First-principles data

compound  space group  method  result
Sc₂CuSe (scandium copper selenide)  Cmcm  DFT (r2SCAN)  shear modulus of elasticity 47 GPa; Young's modulus E 119 GPa
SrRu₂Ge₂ (strontium ruthenium germanide)  I4/mmm  DFT (r2SCAN)  volume per atom 19.3 Å³/atom